First-principles data

[PBE+D3(BJ)] WVSe4 (space group P-6m2), Nb atom occupying a W lattice site (Nb_W), on 1 of 4 sublattice sites: length of lattice vector a = 3.307 Å, c-axis length = 12.45 Å, average nearest-neighbor distance at the 6-coordinate dopant site = 2.567 Å, relative change in volume per atom = 0.552 %
[PBEsol] ordered Sn0.25Ge0.5Si0.25O2 (space group C2/m), Al atom occupying a Sn lattice site (Al_Sn), on 1 of 4 sublattice sites: substitution energy E_sub = -2.47 eV
[PBE] Fe3Pt2Ni3 (space group P-4m2), Ga atom occupying a Fe lattice site (Ga_Fe) (next to 4 Fe, 4 Ni and 4 Pt), 8.33% Ga doping: length of lattice vector a = 3.690 Å, c-axis length = 7.448 Å, average nearest-neighbor distance at the 12-coordinate dopant site = 2.650 Å, relative change in volume per atom = 0.436 %
[PBE] TiVGeSi3 (space group C2), (100) surface, 8.3 Å film: average nearest-neighbor distance = 2.508 Å, film thickness (nucleus to nucleus) = 6.577 Å, shortest interatomic contact = 2.460 Å
[r2SCAN] Hf2TaNb2N5 (space group Imm2): density of electronic states g(E) within roughly 0.4 eV on either side of the Fermi level = 0.351 states/eV per atom
[PET-MAD-S 1.6 (machine-learned potential)] ordered Sc0.75Al0.25N(11-20) surface (space group R-3m), t_film = 4.7 Å: surface energy = 3.25 J m⁻²
[PBE] AlGaSb2 (space group P-4m2): V/N = 30.0 A^3/atom
[PBEsol] CuPt-ordered Ga2PAs (space group R3m), Sb substituting for As, 1 in 7: length of lattice vector a = 3.946 Å, c-axis length = 19.36 Å, average nearest-neighbor distance at the 4-coordinate dopant site = 2.571 Å, relative change in volume per atom = 1.827 %
[PBEsol] Ta2NbN5 (space group Cmc21): heat of formation = -1.13 eV per atom
[LDA] ordered Hf1.5Ti0.5SiC3 (space group P31m): length of lattice vector a = 6.082 Å, c-axis length = 4.769 Å
[PBE+D3] beta-Ga2O3 (space group C2/m), (100) surface, 6.0 Å film: ionisation energy = 7.04 eV
[EAM (force field)] eta-TiNi3(0001) surface, t_film = 14.6 Å: surface energy = 1.73 J m⁻²
[LDA] Zn5S2Te3 (space group R3m), (11-20) surface, 8.2 Å film (remark: doubtful: it includes the strain energy of another functional's geometry): surface energy = 0.35 J m⁻²
[MACE-MPA-0 (machine-learned potential)] ScTaO4 (space group I41md): compression modulus = 192 GPa
[PBE+D3(BJ)] HfSnS2Se2 (space group P2/m), two-dimensional crystal, 1 layer thick: average nearest-neighbor distance = 2.612 Å, thickness between the outermost atoms = 3.252 Å, length of lattice vector a = 3.687 Å, b-axis length = 6.536 Å
[MACE-MPA-0 (machine-learned potential)] K2NiF4-type Ba2ZrO4(001) surface, t_film = 6.7 Å: surface energy = 0.59 J m⁻²
[PBE+D3] GeO2(001) surface (space group I41/amd), t_film = 4.6 Å: surface energy = 1.91 J m⁻²
[PET-MAD-S 1.6 (machine-learned potential)] WB4 (space group Immm), neutral H interstitial, 40-atom cell, W-rich: formation energy E_f = 1.57 eV
[r2SCAN+rVV10] ordered HfS0.5SeTe0.5 (space group P3m1) (remark: doubtful): density of electronic states g(E) within roughly 0.4 eV on either side of the Fermi level = 0.119 states/eV per atom
[HSE06@PBE] zinc-blende SiGe (space group F-43m): computed energy band gap = 1.13 eV [lab value: Si0.5Ge0.5 (alloy, amorphous): optical gap = 1.43 eV (film, hydrogenated a-Si,Ge:H, about 50 at.% Ge, magnetron sputtered, Tauc plot)]
[r2SCAN] TiVCN (space group P4/mmm), neutral missing N atom (Va_N), 32 atoms/cell: density of electronic states g(E) within roughly 0.4 eV on either side of the Fermi level = 0.538 states/eV per atom
[PBE] ScBN2(001) surface (space group C2/m), t_film = 14.6 Å: work function φ = 4.30 eV
[optB88-vdW] skutterudite RhSb3(110) surface, t_film = 16.3 Å: computed energy band gap = 0.00 eV
[LAK] ordered In0.8Al0.2P0.2As0.8 (space group Imm2) (remark: doubtful: it includes the strain energy of another functional's geometry): heat of formation = -0.46 eV per atom